Computed values

Sn2Ge2Te5Se3, nanosheet by LDA (remark: doubtful: it includes the strain energy of another functional's geometry) → mixing energy relative to isostructural SnGeSe4 and SnGeTe4 sheets 23.05 meV per atom
SnGeTe3Se, nanosheet by MACE-MPA-0 (machine-learned potential) (remark: doubtful: the cell and its end members may not have kept one structure) → mixing energy relative to isostructural SnGeSe4 and SnGeTe4 sheets 10.46 meV per atom